{"formula": "ordered Ta0.5Nb0.5N", "sg": "P3m1, trigonal", "xc": "GGA-PBEsol", "electronic density of states near the Fermi level (within about 0.4 eV) [states/eV per atom]": 0.202}
{"formula": "In2AlN2As", "sg": "Imm2", "case": "Hg substituting for In, 1 in 10", "xc": "r2SCAN+SOC", "electronic density of states near the Fermi level (within about 0.4 eV) [states/eV per atom]": 0.087}